- amorphous HfO2 on amorphous In3GaZn2O8, O vacancy with added 2 H (charge +4; at the interface; nearest its centre are O at 1.6 Å, In at 1.7 Å and O at 2.3 Å) in a stack: PBEsol on HSE06 geometries (remark: atoms' shifts narrowly missed their lab check; one small model of the interface; includes a wider rearrangement of the stack; the passivant doesn't stay bonded at the defect) initial-state contribution to the defect-induced Zn 2p binding-energy shift of an atom 3.7 Å from the defect's center 1.10 eV, initial-state contribution to the defect-induced Hf 4f binding-energy shift of an atom 3.8 Å from the defect's center 0.84 eV, initial-state contribution to the defect-induced Zn 2p binding-energy shift of an atom 3.9 Å from the defect's center 0.54 eV, initial-state contribution to the defect-induced O 1s binding-energy shift of an atom 4.0 Å from the defect's center 0.55 eV, initial-state contribution to the defect-induced Hf 4f binding-energy shift of an atom 4.1 Å from the defect's center 0.80 eV, initial-state contribution to the defect-induced O 1s binding-energy shift of an atom 4.9 Å from the defect's center 0.18 eV